Calculated properties

[HSE06] trigonal Au-Cu-In-Sn compound AuCuInSn3 (P3m1), v(In)^0 (next to 1 Au, 1 Cu and 6 Sn), 36-atom supercell, elemental reference states (remark: doubtful: it includes the strain energy of another functional's geometry): defect formation energy = 0.3 eV
[PBEsol] orthorhombic Au-Ag-In-Sn compound Au7AgIn6Sn2 (Pmm2): mean density of states in a window of roughly ±0.4 eV centred on E_F = 0.324 states/eV per atom
[r2SCAN+D3(BJ)-ATM] tetragonal Sc-Cu-Zn compound Sc5CuZn4 (P4/mmm), (101) surface, t_film = 9.6 Å: mean density of states in a window of roughly ±0.2 eV centred on E_F = 0.862 states/eV per atom
[PBEsol+DMFT] monoclinic TiCu3O4 (titanium copper oxide) (P2/m), v(Cu)^0 (site 1 of 3), 32-atom simulation cell: maximum dynamically screened moment of a d shell in the paramagnetic state = 0.910 μ_B, maximum instantaneous local moment of a d shell = 1.157 μ_B
[HSE06] hexagonal FeAl6Si2 (iron aluminum silicide) (P-62m), (10-10) surface, t_film = 5.8 Å: total magnetic moment per atom = 0.2 μB per atom
[PBEsol] orthorhombic Sc-Ru-Co compound Sc6Ru5Co (Immm): atomic volume = 16 Å³ per atom
[HISS] monoclinic Cs2SrZn2S4 (cesium strontium zinc sulfide) (C2/m): calculated bandgap energy = 3.9 eV
[r2SCAN] Pt2In3 (P-3m1), Au substituting for Pt, 1 in 18: a-axis lattice constant = 4.590 angstrom, c-axis lattice parameter = 5.547 angstrom, average bond length at the dopant site (11 nearest neighbors) = 2.958 angstrom, volume change per atom = 0.516 %
[r2SCAN] YAuSi (P63mc), (11-20) surface, 4.3 Å film: ionization energy = 4.3 eV
[r2SCAN] Pd2As (Cc), neutral Pd-on-As antisite (8-fold site), 36-atom cell: mean density of states in a window of roughly ±0.4 eV centred on E_F = 0.446 states/eV per atom
[BEEF-vdW] tetragonal Fe-Pt-Ni compound Fe4Pt4Ni (I4/mmm), (100) surface, t_film = 16.1 Å: total magnetic moment per atom = 1.5 μB per atom
[MACE-MPA-0 (machine-learned potential)] tetragonal Mg2CdZnO4 (magnesium cadmium zinc oxide) (P-4m2), Ga(Zn), 1/8 substitution: substitutional energy = -0.8 eV
[PBEsol] Fe-Rh-Al compound FeRh2Al8, (001) thin film, with a thickness of about 11 Å, orientation given in the ordered crystal's own axes (remark: not the ground state): total magnetic moment per atom = 0.1 μB per atom
[PBEsol] Zr2Si (I4/mmm), (100) surface, 7.7 Å film: surface energy γ = 2.1 J/m^2
[r2SCAN] Be2AlGaSi2N6 (P1): harmonic average of the effective mass of holes over crystal directions = 0.847 m0, Hill shear modulus = 156.5 GPa, Young's modulus E in the Hill approximation = 379.9 GPa, BeAlSiN3–BeGaSiN3 mixing energy (Cc endmembers as reference) = 1.164 meV/atom, Hill-averaged Poisson ratio = 0.214, longitudinal sound speed in the polycrystalline material = 10.57 km/s
[r2SCAN] Ti6WIr5 (Cmmm), neutral Ir vacancy (site 1 of 3), 36-atom cell (remark: doubtful: the result may have an error that comes from the set-up or the analysis): average outward movement of the atoms coordinating the defect site = -0.048 angstrom
[HSE06] monoclinic TlHfS2Cl (P21/m) (remark: doubtful): CBM effective mass = 0.84 m0
[PBEsol] rhombohedral KNa2YCl6 (potassium sodium yttrium chloride) (R3), O(Cl) (site 1 of 2), 1/18 substitution: total spin moment m_s of the cell = 1 μ_B, maximum local spin moment = 0.816 μ_B
[PBEsol] Zn2Si2P3As (C2), Sn substituting for As, 1 in 4: substitutional energy = 1.7 eV
[r2SCAN] TaPdNiTe3 (tantalum palladium nickel telluride), v(Ta)^0 in a sheet, 36-atom simulation cell: mean density of states in a window of roughly ±0.4 eV centred on E_F = 0.549 states/eV per atom
[PBEsol+D3(BJ)] sanguite (KCuCl3) (P21/c) (remark: not the ground state; doubtful): heat of formation = -1.3 eV/atom [measured: formation enthalpy -667 kJ/mol, or -1.38 eV/atom (single crystal, 298.15 K)]
[PBEsol] rhombohedral Pt-Ag-Cu-Al compound PtAgCu5Al (R3m), (11-20) surface, t_film = 10.4 Å: mean density of states in a window of roughly ±0.2 eV centred on E_F = 0.355 states/eV per atom
[LDA] Cu2CdGeS3Se (Cm), (010) surface, 11.7 Å film: ionization energy = 5.6 eV
[PBEsol] Fr2MoOCl5 (I4mm), (100) surface, 10.9 Å film: total magnetic moment per atom = 0.1 μB per atom
[r2SCAN] WMoIrAg (Pmm2), neutral Mo-on-W antisite (next to 6 Ag, 2 Ir and 4 W), 32-atom cell, from the pure elements: defect formation energy = -0.3 eV
[r2SCAN] cadmium tin phosphide chalcopyrite, Ta(Sn), 1/8 substitution: total spin moment m_s of the cell = 1 μ_B, maximum local spin moment = 0.514 μ_B
[LDA] monoclinic Ga4AlP3Sb2 (Cm), Ge(Ga) (site 2 of 4), 1/12 substitution (remark: doubtful: it includes the strain energy of another functional's geometry): substitutional energy = 1.3 eV
[HSE06] monoclinic PtNiSi2 (platinum nickel silicide) (P21/m): atomic volume = 13 Å³ per atom
[optB88-vdW] HfZr2STe5 (Cm), sheet, 1 layer (remark: doubtful): electron work function = 5.0 eV
[HSE06] Y3Ru2Zn (P4/mmm), (110) surface, 4.8 Å film: calculated bandgap energy = 0.0 eV
[SevenNet-l3i5 (machine-learned potential)] orthorhombic Mg-Pt-Pd-Ag compound MgPtPdAg (Pmmm), v(Pt)^0, 32-atom supercell, elemental reference states: defect formation energy = 1.5 eV
[r2SCAN] orthorhombic CaCuO2 (calcium copper oxide) (Cmcm), (001) surface, t_film = 7.7 Å: mean nearest-neighbour distance = 1.980 angstrom, z_max − z_min of the slab's atomic positions = 5.891 angstrom, min. internuclear distance = 1.853 angstrom